Calculated properties

At the HSE06 on r²SCAN geometries level, an In atom (bonded to 6 O at 2.10 to 2.65 Å) in low-density a-InGaZnO4 (ρ = 4.75 g/cm³) (non-defective cell, melt-quench realization 2) (remark: such values missed their lab check, which had only other elements; a learned potential made the glass) shows an indium-115 quadrupolar coupling C_Q of 317 MHz. At the LAK on r²SCAN geometries level, an In atom (bonded to 5 O; 3.47 Å from the defect) at interstitial H (charge +1; as a hydroxyl; nearest metals Ga at 2.4 Å, In at 2.6 Å, In at 2.6 Å, In at 2.9 Å and Ga at 3.2 Å) in amorphous In-Ga-Zn oxide (In:Ga:Zn = 4:1:1) (remark: such values missed their lab check, which had only other elements; a learned potential made the glass) shows an indium-115 quadrupolar coupling C_Q of 52 MHz. At the HSE06 on r²SCAN geometries level, an In atom (bonded to 5 O; 3.00 Å from the defect) at interstitial H (charge -1; as a hydroxyl; nearest metals In at 2.9 Å, In at 2.9 Å, In at 2.9 Å, In at 3.0 Å and In at 3.0 Å) in In2O3 in the amorphous phase (remark: such values missed their lab check, which had only other elements; a learned potential made the glass; it may ionize in a larger cell; metals trap two of the electrons, and in HSE06 such forms are almost never as stable as charge +1; includes a lasting rearrangement of the glass) shows an indium-115 quadrupolar coupling C_Q of 217 MHz. According to LAK on r²SCAN geometries, an In atom (bonded to 5 O; to 6 O without the defect; 2.03 Å from the defect) at an O vacancy (charge 0; the missing O was bonded to 2 In and 1 Ga; nearest metals Ga at 1.7 Å, In at 1.9 Å, In at 2.0 Å, Ga at 3.7 Å and In at 3.7 Å) in amorphous In-Ga oxide (In:Ga = 1:1) (remark: such values missed their lab check, which had only other elements; a learned potential made the glass; the structure isn't a minimum in HSE06) has an indium-115 quadrupolar coupling C_Q of 62 MHz. At the LAK on r²SCAN geometries level, an In atom (bonded to 6 O; 2.61 Å from the defect) at interstitial H (charge +1; as a hydroxyl; nearest metals Ga at 2.3 Å, Ga at 2.5 Å, Ga at 2.5 Å, In at 2.6 Å and Zn at 3.0 Å) in amorphous In-Ga-Zn oxide (In:Ga:Zn = 2:2:1) (remark: such values missed their lab check, which had only other elements; a learned potential made the glass) shows an indium-115 quadrupolar coupling C_Q of 137 MHz. According to LAK on r²SCAN geometries, an In atom (bonded to 6 O; 3.78 Å from the defect) at interstitial H (charge -1; as H on metal; nearest metals In at 1.8 Å, Ga at 1.8 Å, In at 3.1 Å, Ga at 3.1 Å and In at 3.4 Å) in amorphous In-Ga-Zn-O (In:Ga:Zn = 3:1:1) (remark: such values missed their lab check, which had only other elements; a learned potential made the glass; usually not the lowest form at this charge) has an indium-115 quadrupolar coupling C_Q of -184 MHz. According to r²SCAN with semicore states, an In atom (bonded to 6 O at 2.12 to 2.61 Å) in amorphous oxide of In and Ga in the atomic ratio 3:1 (non-defective cell, melt-quench realization 3) (remark: such values missed their lab check, which had only other elements; a learned potential made the glass) has an indium-115 quadrupolar coupling C_Q of 146 MHz. At the r2SCAN level, an In atom (bonded to 6 O; 3.72 Å from the defect) at an O vacancy holding one H (charge -1; as H on metal; the missing O was bonded to 2 In and 1 Ga; nearest metals Ga at 1.5 Å, In at 1.7 Å, In at 2.3 Å, Ga at 3.8 Å and In at 3.9 Å) in amorphous In-Ga-Zn oxide (In:Ga:Zn = 2:1:1) (remark: such values missed their lab check, which had only other elements; a learned potential made the glass; metals trap two of the electrons, and in HSE06 such forms are almost never as stable as charge +1) shows an indium-115 quadrupolar coupling C_Q of 234 MHz and an EFG asymmetry parameter η of 0.31. At the HSE06 on r²SCAN geometries level, an In atom (bonded to 5 O; 3.22 Å from the defect) at an O vacancy (charge 0; the missing O was bonded to 2 In and 1 Ga; nearest metals Ga at 1.8 Å, In at 2.1 Å, In at 2.6 Å, In at 3.1 Å and In at 3.2 Å) in amorphous In-Ga-Zn-O (In:Ga:Zn = 10:1:1) (remark: such values missed their lab check, which had only other elements; a learned potential made the glass; it may ionize in a larger cell) shows an indium-115 quadrupolar coupling C_Q of -319 MHz. At the HSE06 on r²SCAN geometries level, an In atom (bonded to 5 O; 2.67 Å from the defect) at interstitial H (charge +1; as a hydroxyl; nearest metals Ga at 2.4 Å, In at 2.7 Å, In at 2.7 Å, Ga at 3.0 Å and Zn at 3.3 Å) in amorphous In-Ga-Zn oxide (In:Ga:Zn = 1:3:2) (remark: such values missed their lab check, which had only other elements; a learned potential made the glass; the sign means little, as η is near 1) shows an indium-115 quadrupolar coupling C_Q of -179 MHz. According to HSE06 on r²SCAN geometries, an In atom (bonded to 5 O at 2.11 to 2.21 Å) in amorphous In-Ga-Zn-O (In:Ga:Zn = 3:1:2) (non-defective cell, melt-quench realization 5) (remark: such values missed their lab check, which had only other elements; a learned potential made the glass) has an indium-115 quadrupolar coupling C_Q of 160 MHz. At the HSE06 on r²SCAN geometries level, an In atom (bonded to 5 O and 1 H; to 6 O without the defect; 2.16 Å from the defect) at an O vacancy holding two H (charge +2; as one H on metal and a hydroxyl; the missing O was bonded to 3 In and 1 Zn; nearest metals In at 2.0 Å, In at 2.5 Å, In at 2.6 Å, Zn at 2.6 Å and In at 3.6 Å) in amorphous In-Ga-Zn-O (In:Ga:Zn = 5:1:3) (remark: such values missed their lab check, which had only other elements; a learned potential made the glass) shows an indium-115 quadrupolar coupling C_Q of 198 MHz. According to r2SCAN, an In atom (bonded to 5 O; 2.86 Å from the defect) at interstitial H (charge +1; as a hydroxyl; nearest metals Ga at 2.5 Å, In at 2.6 Å, In at 2.6 Å, In at 2.9 Å and In at 2.9 Å) in amorphous In-Ga oxide (In:Ga = 1:2) (remark: such values missed their lab check, which had only other elements; a learned potential made the glass; includes a lasting rearrangement of the glass; the sign means little, as η is near 1) has an indium-115 quadrupolar coupling C_Q of -186 MHz and an EFG asymmetry parameter η of 0.94. According to LAK on r²SCAN geometries, an In atom (bonded to 4 O; 2.20 Å from the defect) at an O vacancy (charge +2; the missing O was bonded to 2 In and 2 Zn; nearest metals In at 2.2 Å, Zn at 2.2 Å, Zn at 2.2 Å, In at 2.3 Å and Zn at 3.6 Å) in amorphous In-Ga-Zn-O (In:Ga:Zn = 5:1:6) (remark: such values missed their lab check, which had only other elements; a learned potential made the glass; includes a lasting rearrangement of the glass) has an indium-115 quadrupolar coupling C_Q of -317 MHz. At the LAK on r²SCAN geometries level, an In atom (bonded to 5 O at 2.07 to 2.23 Å) in amorphous In-Ga-Zn-O (In:Ga:Zn = 4:2:3) (non-defective cell, melt-quench realization 2) (remark: such values missed their lab check, which had only other elements; a learned potential made the glass; the sign means little, as η is near 1) shows an indium-115 quadrupolar coupling C_Q of -161 MHz. According to LAK on r²SCAN geometries, an In atom (bonded to 6 O; 2.80 Å from the defect) at interstitial H (charge +1; as a hydroxyl; nearest metals In at 2.5 Å, In at 2.7 Å, In at 2.8 Å, In at 2.8 Å and In at 2.9 Å) in amorphous oxide of In and Zn in the atomic ratio 5:1 (remark: such values missed their lab check, which had only other elements; a learned potential made the glass) has an indium-115 quadrupolar coupling C_Q of 196 MHz.